DFT results

Calculations on BaSrZr2O6 (P4/mmm) (+2% biaxial strain in the (001) plane) with HSE06@PBE yield a calculated smallest direct gap of 5.278 eV.
Calculations on rock-salt caesium chloride (Fm-3m, cubic) (at 1.5 GPa) with r²SCAN yield a calculated smallest direct gap of 5.665 eV. As measured, CsCl (CsCl type, Pm-3m) at ambient pressure has a band gap of 8.3 eV (mostly low-temperature values).
With PBE0@PBE, we obtain for ordered MgS₀.₅Se₀.₅ (P3m1, trigonal) (+2% uniaxial strain along [0001]) a calculated smallest direct gap of 4.393 eV.
With LDA, we obtain for AlB₃N₄ (Imm2, orthorhombic) a calculated smallest direct gap of 3.033 eV.